Calculations on polar o-HfO2 with 3.12% of the cations replaced by Ba and 1.56% of the O sites left vacant as compensation ((001) film with ε_xx = ε_yy = +3% in the film plane, one quasirandom Hf31BaO63 supercell, monodomain, index 1 for the long axis, index 3 for the polarization direction relative to fluorite) with LDA (remark: not checked against measurements) yield a stiffness tensor element c11 of 209 GPa, a stiffness tensor element c22 of 334 GPa, a stiffness tensor element c33 of 326 GPa, a stiffness tensor element c23 of 97 GPa, a stiffness tensor element c13 of 61 GPa and a stiffness tensor element c12 of 47 GPa. Calculations on wurtzite ZnO doped with 25% Be on the cation sites ((0001)-oriented film at -2% biaxial strain, single Zn36Be12O48 special quasirandom structure, monodomain) with r2SCAN+rVV10 (remark: not checked against measurements; linear only in small strains) yield a stiffness tensor element c11 of 256 GPa, a stiffness tensor element c12 of 146 GPa, a stiffness tensor element c13 of 121 GPa, a stiffness tensor element c33 of 275 GPa and a stiffness tensor element c44 of 47 GPa.